Simulation summary

Cd-doped AlP (F-43m, 7.6×10²⁰ cm⁻³, 3.12% of Al sites substituted), periodic dopants in charge state q = 0, undoped lattice parameters from r2SCAN, w/o SOC; TASK on r2SCAN geometries (remark: not checked against measurements); E_VBM − EF of the pure host at equal hole concentration with a homogeneous compensating background charge 0.132 eV
cubic Sc2O3 in #206, substitutional N on the O site, spin-polarized, total moment 2 μB at charge state +3 and 1 μB at charge state +2; HISS (remark: one charge is never the lowest (negative U); such values missed their lab check); emission bandwidth at 0 K for electron capture by a center of charge +3 0.69 eV
a-InGaZnO (In:Ga:Zn = 1:1:2), H atom (of a hydroxyl; nearest O at 0.980 and 1.81 Å; its O has Zn at 2.00 Å (which has 4 O), Zn at 2.05 Å (3 O), Zn at 2.05 Å (6 O)) at interstitial H (charge -1; as a hydroxyl; nearest metals Zn at 2.5 Å, Zn at 2.5 Å, Zn at 2.7 Å, Ga at 2.8 Å and In at 3.1 Å); LAK on r2SCAN geometries (remark: such values missed their lab check, which had only other elements; a learned potential made the glass; it may ionize in a larger cell; metals trap two of the electrons, and in HSE06 such forms are almost never as stable as charge +1; includes a lasting rearrangement of the glass); electric quadrupole coupling constant C_Q of the ²H nucleus 0.248 MHz; asymmetry parameter η of the electric field gradient tensor 0.05
a-InGaZnO (In:Ga:Zn = 1:1:4), In atom (with a share of the trapped electrons; neighbours O at 2.07, 2.12, 2.30 and 2.40 Å; nearest metal In at 2.75 Å; 2.91 Å from the defect) at interstitial H (charge -1; as a hydroxyl; nearest metals Zn at 2.5 Å, In at 2.6 Å, Zn at 2.9 Å, In at 2.9 Å and Zn at 3.4 Å); HSE06 on r2SCAN geometries (remark: such values missed their lab check, which had only other elements; a learned potential made the glass; metals trap two of the electrons, and in HSE06 such forms are almost never as stable as charge +1; includes a lasting rearrangement of the glass); ¹¹⁵In nuclear quadrupole coupling constant (C_Q) -351 MHz; asymmetry parameter η of the electric field gradient tensor 0.47
α-cristobalite SiO2(101) with a single-silanol density of 4.9 nm⁻², band of the rock of CH3 bonded to C (mixed with the O-C stretch of CH2 bonded to C and O; C-C stretch of CH3 bonded to C; the 2nd highest in wavenumber of 3 such; one mode per cell) at the reacting site after the step O-H* + Hf(OEt)4 → O-Hf(OEt)3* + EtOH, cell area 1.6 nm²; rev-vdW-DF2 (remark: not checked against measurements; the product may have lower forms); per-cell infrared absorption intensity for light polarized normal to the surface 10 km/mol
the gas-phase protolysis MoF5 + N2H4 → Mo(NH2NH)F4 + HF; transition-state theory with Eckart tunneling on PBE0-D3(BJ)//ωB97X-D3(BJ) (remark: the same calculation in ωB97M-V missed its lab check on rates; overstated, as the saddle lies below the reactants); log10 of the high-pressure-limit rate constant (cm³ molecule⁻¹ s⁻¹) at 100 °C -9.6; log10 of the high-pressure-limit rate constant (cm³ molecule⁻¹ s⁻¹) at 200 °C -10.5; log10 of the high-pressure-limit rate constant (cm³ molecule⁻¹ s⁻¹) at 300 °C -11.3; log10 of the high-pressure-limit rate constant (cm³ molecule⁻¹ s⁻¹) at 400 °C -11.8
NH3 on Ru(10-15) precovered with C6H10 (2,3-dimethylbutadiene) at 1.2 per nm², 1.69 nm² cell, dmbd: 2,3-dimethylbutadiene; optB88-vdW//rev-vdW-DF2 (remark: the same calculation in rev-vdW-DF2 missed its lab check on clean surfaces); binding energy to the surface (negative if bound) -1.20 eV
a-InGaZnO (In:Ga:Zn = 3:1:1), In atom (bonded to 4 O and 1 H; to 5 O without the defect; 1.86 Å from the defect) at interstitial H (charge -1; as H on metal; nearest metals In at 1.8 Å, In at 1.9 Å, In at 3.1 Å, In at 3.3 Å and Ga at 3.4 Å); r2SCAN meta-GGA (remark: such values missed their lab check, which had only other elements; a learned potential made the glass; usually not the lowest form at this charge); ¹¹⁵In nuclear quadrupole coupling constant (C_Q) -207 MHz; asymmetry parameter η of the electric field gradient tensor 0.31
ferroelectric orthorhombic HfO2, substitutional Sr on the Hf site, total spin moment of 2 μB in the +2 charge state and 1 μB in the +1 charge state, with a metastable structure in the +1 charge state; HSE06 hybrid DFT (remark: the same atoms are lower as another defect); mass-weighted lattice relaxation ΔQ between the +2 and +1 charge states 3.22 amu^½ Å; maximum atomic displacement between charge states +2 and +1 0.24 Å
amorphous InGaZnO4 surface carrying 6.9 × 10¹⁴ OH/cm², band of the O-H stretch of hydrogen-bonded OH bonded to Al and In (one mode per cell) at the reacting site before the step O-H* + O-AlCl2* → (O)2AlCl* + HCl (earlier: AlCl3 monomer binds at O-H and loses Cl as HCl), cell area 1.2 nm²; GGA-PBEsol (remark: one small patch, and a learned potential made the glass; other bonds also changed, which the equation doesn't show); average length of the stretching bonds 1.031 Å
fluorinated m-HfO2(-111) with 18.3 F/nm², top Hf atom (originally bonded to 6 F; already out on the surface, 6.3 Å from its lattice site) carrying 2 hfac (the surface has 2 F fewer), on a reconstructed surface, cell area 1.31 nm²; r2SCAN+rVV10 (remark: crowded by its periodic images; the surface has many rebuilt forms, and lower ones may exist; the surface is metastable, as it has a lower form); Hf Bader charge 2.85 e; total net charge on the ligands (Bader) -1.24 e; outward displacement of the Hf atom -0.16 Å; shortest Hf–surface bond length 2.06 Å; remaining surface coordination of the Hf atom, ligands excluded 3
NbSi2 in #180, freestanding 0.59-nm-diameter nanowire oriented along the [2-1-10] direction, 9 atoms per unit cell, composition Nb3Si6; RPBE on rescaled r2SCAN geometries (remark: partly reconstructed from the ideal cut; functionals differ widely on its moments); DOS at EF 0.869 states/(eV atom)